First-principles data

ordered Sr0.5Ca0.5CuGa (P-3m1) by r2SCAN+SOC → formation energy from the elements -0.31 eV/atom